r²SCAN run on Ga2AlZr6N3 (space group C2/m) finished: density of states N(E) averaged over approximately E_F ± 0.4 eV = 0.360 states/eV per atom, Hill-averaged shear modulus G_H = 84.63 GPa, Young's modulus (Voigt–Reuss–Hill average) = 213.5 GPa, energy of mixing ΔE_mix (reference states: Zr2GaN and Zr2AlN, both in space group R-3m) = 4.837 meV per atom, Poisson's ratio (Voigt–Reuss–Hill average) = 0.262, longitudinal wave speed c_L in a polycrystal = 6.367 km/s
r²SCAN run on MoRu2Ni (space group P4/mmm), Fe substituting for Ru, 1 in 16 finished: density of states N(E) averaged over approximately E_F ± 0.4 eV = 0.736 states/eV per atom, spin polarization around the Fermi energy = 0.50 %, total magnetization of the cell = 2.632 μB, largest single-site spin moment (m_max) = 2.777 μB
LDA run on ZrTiSe3Te (space group P3m1), Nb substituting for Ti, 1 in 4 finished: density of states N(E) averaged over approximately E_F ± 0.4 eV = 0.401 states/eV per atom
GGA-PBEsol run on Zn2PBr (space group I-42d) finished: calculated bandgap energy = 1.71 eV
r2SCAN+D3(BJ) run on Mo3W2S5Se5 (space group Cm), 2D form, 2-layer-thick film finished: calculated bandgap energy = 1.24 eV
AM05 run on Al2HgS4 (space group I-4), Ge_{Al} center (site 2 of 2), 1 of 16 replaced finished: total magnetization of the cell = 0.907 μB, largest single-site spin moment (m_max) = 0.173 μB
OFR2 run on MoTe2 (molybdenum(IV) telluride) (space group P-6m2), 2D form, 4-layer-thick film (remark: doubtful) finished: electron effective mass = 0.58 mₑ
GGA-PBEsol run on PdPt2Ca4 (space group R-3m) finished: min. optical phonon freq. at Γ (imag. as negative) = 60.55 cm-1
r²SCAN run on InGa6P7 (space group R3) finished: heat of formation = -0.50 eV/atom
GGA-PBEsol run on RhIr4Mo5 (space group P4/mmm), W_{Mo} center (site 2 of 3), dopant: W, 10% finished: density of states N(E) averaged over approximately E_F ± 0.4 eV = 0.626 states/eV per atom
HSE run on β-W-type InNb3, Ag_{In} center, 1 of 8 replaced finished: ΔE_sub = 1.09 eV
r²SCAN run on AlIn3NP3 (space group Cm) finished: average volume per atom = 21.7 Å³ per atom
HSE run on Sr3WO6 (space group R-3), Ta substituting for W (site 1 of 2), 1 in 4 (remark: doubtful: it includes the strain energy of another functional's geometry) finished: ΔE_sub = 0.22 eV
r²SCAN run on Ga4PdIr3Y2 (space group C222), Ru_{Ir} center (4-fold site), 1 of 9 replaced finished: lattice parameter a = 5.875 Å, cell length b = 5.878 Å, unit-cell edge length c = 10.40 Å, ⟨d_NN⟩ (dopant site, 4-fold coordination) = 2.459 Å, ΔV_atom/V_atom = 0.031 %
HSE run on In2AlNP2 (space group P1), S substituting for N (next to 4 In), 1 in 4 (remark: doubtful: it includes the strain energy of another functional's geometry) finished: ΔE_sub = -1.62 eV
LDA run on PtZrSe2Te2 (space group P3m1) finished: density of states N(E) averaged over approximately E_F ± 0.4 eV = 0.251 states/eV per atom
r2SCAN+SOC run on Cu8Au2Ge (space group C2/m), (100) surface plane, t_film = 12.6 Å finished: γ_surf = 1.24 J m⁻²
r2SCAN+D3(BJ)-ATM run on AlBAs2 (space group P-4m2), (100) surface plane, t_film = 5.5 Å finished: γ_surf = 1.12 J m⁻²
HSE run on RbKCl2 (space group Fm-3m), (110) surface, 8.1 Å film finished: γ_surf = 0.18 J m⁻²
GGA-PBEsol run on Cu2Pt (space group I41/amd), (001) surface plane, t_film = 22.3 Å finished: E_vac − E_F = 5.37 eV
r²SCAN run on InSc2N, (10-10) thin film, thickness ≈ 14 Å, indices referred to the ordered cell, Tl substituted for the outermost In finished: E_vac − E_F = 3.37 eV
HSE03 run on Cs2PtF6 (caesium hexafluoroplatinate(IV)) (space group P-3m1), (11-20) surface plane, t_film = 12.4 Å finished: calculated min. direct gap = 4.169 eV
r²SCAN run on Zn11AuSr (space group P-1), V_{Zn}^× center (next to 1 Au, 1 Sr and 12 Zn), periodic cell with 26 atoms finished: mean radial shift ⟨Δr⟩ of the defect's first neighbours (negative if inward) = -0.004 Å, largest displacement of a host atom = 0.105 Å
rev-vdW-DF2 run on WAs2 (space group C2/m), Br substituting for As (6-fold site), 12.5% Br doping finished: density of states N(E) averaged over approximately E_F ± 0.4 eV = 0.472 states/eV per atom